DFT results

Calculations on SrPb<sub>2</sub>Se<sub>3</sub> (strontium lead selenide) [Immm] with r2SCAN+rVV10 yield an electron effective mass of 0.25 mₑ. Calculations on RbPbIF<sub>2</sub> [Cmcm] with DFT-r2SCAN yield a n(I 5p) per atom summed over filled states of 5.6, an iodine 5p band centre (filled states only, valence band top at zero) of -0.65 eV, a n(F 2p) per atom summed over filled states of 5.7 and a fluorine 2p band centre (filled states only, valence band top at zero) of -3.56 eV. Calculations on Zr<sub>5</sub>B<sub>2</sub>Te [I4/mcm] with DFT-r2SCAN yield a density of states at the Fermi level with spin-orbit coupling of 0.77 per eV per atom. With DFT-r2SCAN, we obtain for intermetallic BaZn<sub>2</sub>Ga<sub>2</sub> [I4/mmm] a PDOS(E<sub>F</sub>) of barium 5d orbitals per eV per atom of Ba of 0.56, a PDOS(E<sub>F</sub>) of zinc 3d orbitals per eV per atom of Zn of 0.012, a PDOS(E<sub>F</sub>) of gallium 4s orbitals per eV per atom of Ga of 0.039 and a PDOS(E<sub>F</sub>) of gallium 4p orbitals per eV per atom of Ga of 0.51. Calculations on intermetallic K<sub>3</sub>Hg<sub>4</sub> [Immm] with DFT-r2SCAN yield a DOS at E<sub>F</sub> of 0.50 per eV per atom. With DFT-r2SCAN, we obtain for V<sub>5</sub>B<sub>2</sub>P [I4/mcm] (remark: metallic, and in good metals electrons carry most of the heat) a B/G ratio of 1.24, a longitudinal sound velocity of 9.43 km s⁻¹, a transverse speed of sound of 5.88 km s⁻¹, an average sound speed v<sub>avg</sub> of 6.48 km s⁻¹, a Θ<sub>D</sub> of 874 K and a lower limit of lattice thermal conductivity of 2.4 W/m·K. With DFT-r2SCAN, we obtain for Cu2MgSe2 [R-3m] an elastic stiffness constant C<sub>11</sub> of 117 GPa, an elastic stiffness constant C<sub>12</sub> of 52.7 GPa, an elastic stiffness constant C<sub>13</sub> of 43.1 GPa, an elastic stiffness constant C<sub>33</sub> of 177 GPa, an elastic stiffness constant C<sub>44</sub> of 24.7 GPa and an elastic stiffness constant C<sub>14</sub> of -8.9 GPa. Calculations on Gd<sub>2</sub>Te<sub>4</sub>O<sub>11</sub> [C2/c] with DFT-r2SCAN yield an elastic stiffness constant C<sub>44</sub> of 39.5 GPa, an elastic stiffness constant C<sub>55</sub> of 46.9 GPa, an elastic stiffness constant C<sub>66</sub> of 48.4 GPa, an elastic stiffness constant C<sub>15</sub> of -17.9 GPa, an elastic stiffness constant C<sub>25</sub> of -10.4 GPa and an elastic stiffness constant C<sub>35</sub> of -21.8 GPa. Calculations on TiNb<sub>4</sub>Te<sub>8</sub> (titanium niobium telluride) [P6<sub>3</sub>/mmc] with r2SCAN+rVV10 yield a density of states at the Fermi level with spin-orbit coupling of 0.36 per eV per atom. Calculations on Li2AuVO2 [P-3m1] with DFT-r2SCAN yield a cell volume per atom of 11.0 Å³/atom. With DFT-r2SCAN, we obtain for SrAgAlSn2 [I-4m2] a Re(ε) at 633 nm of 11 and an imaginary relative permittivity (2nk) at 633 nm of 24. With DFT-r2SCAN, we obtain for intermetallic La<sub>3</sub>Sc [Pm-3m] a nearest-neighbour La–La distance of 3.63 Å and a d<sub>NN</sub>(La–Sc) of 3.63 Å.